With r²SCAN, we obtain for the (100) surface of MnIr₂Ni₆ in #2 (film 8.6 angstroms in thickness) (remark: not the ground state) a mean nearest-neighbour (NN) spacing of 2.437 Å, a film thickness (nucleus to nucleus) of 7.911 Å and a shortest nearest-neighbor distance of 2.376 Å.

Calculations on the (11-20) surface of ScIn2N3 in P3m1 (3.5 Å film) with r²SCAN yield a mean nearest-neighbour (NN) spacing of 2.007 Å, a film thickness (nucleus to nucleus) of 2.105 Å and a shortest nearest-neighbor distance of 1.955 Å.

With r²SCAN, we obtain for the (010) surface of Mo₂SiGe₃ in #8 (film 9.8 angstroms in thickness) a mean nearest-neighbour (NN) spacing of 2.593 Å, a film thickness (nucleus to nucleus) of 8.362 Å and a shortest nearest-neighbor distance of 2.496 Å.

With PBEsol, we obtain for a (11-20) film of Mg2PbS3 (about 8 Å thick (on the ordered crystal's own axes), with Sn for the outermost Pb) a mean nearest-neighbour (NN) spacing of 2.494 Å, a thickness d from the bottommost to the topmost atom of 6.076 Å and a nearest-neighbour separation between a substitutional atom and the host film of 2.608 Å.

With r²SCAN, we obtain for the (110) surface of Ti₅Mo in #2 (film 7.9 angstroms in thickness) a mean nearest-neighbour (NN) spacing of 2.568 Å, a film thickness (nucleus to nucleus) of 6.712 Å and a shortest nearest-neighbor distance of 2.365 Å.

Calculations on the (10-10) surface of La6AlTe2 in P-62m (7.5 Å film) with r²SCAN yield a mean nearest-neighbour (NN) spacing of 3.215 Å, a film thickness (nucleus to nucleus) of 5.706 Å and a shortest nearest-neighbor distance of 3.123 Å.

With r²SCAN, we obtain for the (11-20) surface of CaAuAs in #187 (film 10.8 angstroms in thickness) a mean nearest-neighbour (NN) spacing of 2.680 Å, a film thickness (nucleus to nucleus) of 9.296 Å and a shortest nearest-neighbor distance of 2.465 Å.

Calculations on the (100) surface of Gd₂CoAl₄Ge₂ in #139 (film 6.2 angstroms in thickness) with PBEsol yield a mean nearest-neighbour (NN) spacing of 2.579 Å, a film thickness (nucleus to nucleus) of 4.231 Å and a shortest nearest-neighbor distance of 2.342 Å.

Calculations on the (110) surface of ZnHfN₂ in #122 (film 5.0 angstroms in thickness) with HSE06 yield a mean nearest-neighbour (NN) spacing of 1.979 Å, a film thickness (nucleus to nucleus) of 3.611 Å and a shortest nearest-neighbor distance of 1.920 Å.

Calculations on the (010) surface of HfTi₃Si₄ in #26 (film 10.1 angstroms in thickness) with r²SCAN yield a mean nearest-neighbour (NN) spacing of 2.474 Å, a film thickness (nucleus to nucleus) of 9.203 Å and a shortest nearest-neighbor distance of 2.362 Å.

With r²SCAN, we obtain for the (10-10) surface of Mg₃TiRh₄ in #166 (film 6.3 angstroms in thickness) a mean nearest-neighbour (NN) spacing of 2.537 Å, a film thickness (nucleus to nucleus) of 5.506 Å and a shortest nearest-neighbor distance of 2.308 Å.

With r²SCAN, we obtain for the (100) surface of Al2BP2As in I-4m2 (7.3 Å film) a mean nearest-neighbour (NN) spacing of 2.183 Å, a film thickness (nucleus to nucleus) of 6.010 Å and a shortest nearest-neighbor distance of 1.929 Å.

With r²SCAN, we obtain for the (110) surface of YbHg in #221 (film 13.0 angstroms in thickness) a mean nearest-neighbour (NN) spacing of 3.168 Å, a film thickness (nucleus to nucleus) of 10.45 Å and a shortest nearest-neighbor distance of 3.141 Å.

Calculations on the (010) surface of Sr₂SiO₄ in #11 (film 14.2 angstroms in thickness) with HSE06 yield a mean nearest-neighbour (NN) spacing of 1.868 Å, a film thickness (nucleus to nucleus) of 13.60 Å and a shortest nearest-neighbor distance of 1.620 Å.

With HSE06+D3, we obtain for a two-dimensional (2D) nanosheet of ScSbSe₃ in #11 (number of layers: 1) a mean nearest-neighbour (NN) spacing of 2.668 Å, a thickness d from the bottommost to the topmost atom of 6.605 Å, an a-axis lattice constant of 3.881 Å and a b of 6.982 Å.

With r²SCAN, we obtain for the (100) surface of Sc5AsSe5 in C2/m (17.1 Å film) a mean nearest-neighbour (NN) spacing of 2.656 Å, a film thickness (nucleus to nucleus) of 15.77 Å and a shortest nearest-neighbor distance of 2.547 Å.

With r²SCAN, we obtain for the (100) surface of Ti₂PtSi₂ in #127 (film 9.3 angstroms in thickness) a mean nearest-neighbour (NN) spacing of 2.466 Å, a film thickness (nucleus to nucleus) of 8.159 Å and a shortest nearest-neighbor distance of 2.317 Å.

With PBEsol, we obtain for a (110) slab of IrPtGe₄ (thickness ≈ 8 Å, Co substituted for the outermost Ir) a mean nearest-neighbour (NN) spacing of 2.434 Å, a thickness d from the bottommost to the topmost atom of 6.317 Å and a nearest-neighbour separation between a substitutional atom and the host film of 2.328 Å.

Calculations on a (0001) film of Au2Ag3 (about 12 Å thick ({111} on the underlying cubic axes), with Pd for the outermost Ag) with PBEsol yield a mean nearest-neighbour (NN) spacing of 2.798 Å, a thickness d from the bottommost to the topmost atom of 9.107 Å and a nearest-neighbour separation between a substitutional atom and the host film of 2.784 Å.

With r²SCAN, we obtain for the (010) surface of NbWMo₄ in #35 (film 6.7 angstroms in thickness) a mean nearest-neighbour (NN) spacing of 2.691 Å, a film thickness (nucleus to nucleus) of 4.697 Å and a shortest nearest-neighbor distance of 2.650 Å.

With r²SCAN, we obtain for the (100) surface of LaFeCN in #129 (film 3.6 angstroms in thickness) a mean nearest-neighbour (NN) spacing of 1.772 Å, a film thickness (nucleus to nucleus) of 2.072 Å and a shortest nearest-neighbor distance of 1.402 Å.

With r²SCAN, we obtain for the (0001) surface of Sr3IrN3 in P63/m (5.2 Å film) a mean nearest-neighbour (NN) spacing of 2.176 Å, a film thickness (nucleus to nucleus) of 2.682 Å and a shortest nearest-neighbor distance of 1.859 Å.

With r²SCAN, we obtain for the (10-10) surface of MgCuP in #186 (film 6.8 angstroms in thickness) a mean nearest-neighbour (NN) spacing of 2.378 Å, a film thickness (nucleus to nucleus) of 5.607 Å and a shortest nearest-neighbor distance of 2.200 Å.

With HSE06, we obtain for the (100) surface of MgZn2S2Te in Imm2 (10.0 Å film) a mean nearest-neighbour (NN) spacing of 2.390 Å, a film thickness (nucleus to nucleus) of 8.930 Å and a shortest nearest-neighbor distance of 2.300 Å.

With r²SCAN, we obtain for the (010) surface of Fe₂C in #57 (film 9.7 angstroms in thickness) a mean nearest-neighbour (NN) spacing of 1.918 Å, a film thickness (nucleus to nucleus) of 9.195 Å and a shortest nearest-neighbor distance of 1.821 Å.

Calculations on the (0001) surface of La₂Pd₆P in #166 (film 5.7 angstroms in thickness) with r²SCAN yield a mean nearest-neighbour (NN) spacing of 2.470 Å, a film thickness (nucleus to nucleus) of 3.043 Å and a shortest nearest-neighbor distance of 2.339 Å.

With r²SCAN, we obtain for the (001) surface of Ta2RuPt in C2/m (4.8 Å film) a mean nearest-neighbour (NN) spacing of 2.634 Å, a film thickness (nucleus to nucleus) of 2.839 Å and a shortest nearest-neighbor distance of 2.591 Å.

With r²SCAN, we obtain for the (010) surface of MgOsO₄ in #65 (film 16.2 angstroms in thickness) a mean nearest-neighbour (NN) spacing of 1.897 Å, a film thickness (nucleus to nucleus) of 15.56 Å and a shortest nearest-neighbor distance of 1.792 Å.

Calculations on the (100) surface of WPd₂ in #71 (film 5.5 angstroms in thickness) with r²SCAN yield a mean nearest-neighbour (NN) spacing of 2.545 Å, a film thickness (nucleus to nucleus) of 4.180 Å and a shortest nearest-neighbor distance of 2.448 Å.

With HSE06, we obtain for the (11-20) surface of BeHgS₂ in #160 (film 9.3 angstroms in thickness) a mean nearest-neighbour (NN) spacing of 2.168 Å, a film thickness (nucleus to nucleus) of 8.314 Å and a shortest nearest-neighbor distance of 2.032 Å.

With PBEsol, we obtain for a (10-10) slab of Hf₆ZnSn₂ (~13 Å thick, indexed on the ordered crystal's axes, outermost Sn replaced by Pb) a mean nearest-neighbour (NN) spacing of 2.804 Å, a thickness d from the bottommost to the topmost atom of 11.57 Å and a nearest-neighbour separation between a substitutional atom and the host film of 2.942 Å.

Calculations on the (11-20) surface of MgCd3S2Se2 in R3m (4.2 Å film) with HSE06 yield a mean nearest-neighbour (NN) spacing of 2.473 Å, a film thickness (nucleus to nucleus) of 2.742 Å and a shortest nearest-neighbor distance of 2.361 Å.